| Compound | Symmetry | Case | Method | Remark | Result |
|---|---|---|---|---|---|
| alpha-AgAlO2 | - | - | ensemble Monte Carlo (on r²SCAN's valleys corrected by HSE06) | - | electron peak velocity v_peak 2.20 10⁷ cm/s; field strength at which the electron drift velocity rises to 90% of its maximum 260 kV/cm; Monte Carlo electron mobility along the field 280 cm² V⁻¹ s⁻¹; average carrier energy for electrons under a 300 kV/cm applied field 0.162 eV; transient electron drift velocity averaged over the initial 50 nm at 300 kV/cm 2.03 10⁷ cm/s; drift velocity of electrons in an electric field of 300 kV/cm 2.07 10⁷ cm/s |
| InSiO3 | P-31m | bands: hse06, direction: fastest, kelvin: 300, field: 100, length: 50, height: 1.7 | ensemble Monte Carlo (on r²SCAN's valleys corrected by HSE06, with an input set by hand) | with an input chosen by hand | electron peak velocity v_peak 2.52 10⁷ cm/s; field strength at which the electron drift velocity rises to 90% of its maximum 370 kV/cm; electron peak-velocity field 580 kV/cm; (v_peak − v_d(2E_peak))/v_peak for electrons 27 %; drift velocity of electrons in an electric field of 100 kV/cm 1.29 10⁷ cm/s; average carrier energy for electrons under a 100 kV/cm applied field 0.061 eV |
| Ba2ZnAs2 | Ibam | bands: hse06, direction: fastest, kelvin: 300, field: 100, length: 50, screening: 0.022 | ensemble Monte Carlo (on r²SCAN's valleys corrected by HSE06, with an input set by hand) | with an input chosen by hand | electron peak velocity v_peak 0.40 10⁷ cm/s; field strength at which the electron drift velocity rises to 90% of its maximum 43 kV/cm; (v_peak − v_d(2E_peak))/v_peak for electrons 16 %; drift velocity of electrons in an electric field of 100 kV/cm 0.37 10⁷ cm/s; average carrier energy for electrons under a 100 kV/cm applied field 0.324 eV; transient electron drift velocity averaged over the initial 50 nm at 100 kV/cm 0.58 10⁷ cm/s |
| MgHgGe2P4 | I-4 | bands: hse06, direction: fastest, kelvin: 300, field: 100, length: 50, height: 0.4 | ensemble Monte Carlo (on r²SCAN's valleys corrected by HSE06, with an input set by hand) | with an input chosen by hand | electron peak velocity v_peak 1.87 10⁷ cm/s; field strength at which the electron drift velocity rises to 90% of its maximum 11 kV/cm; electron peak-velocity field 15 kV/cm; (v_peak − v_d(2E_peak))/v_peak for electrons 20 %; drift velocity of electrons in an electric field of 100 kV/cm 0.85 10⁷ cm/s; average carrier energy for electrons under a 100 kV/cm applied field 0.675 eV |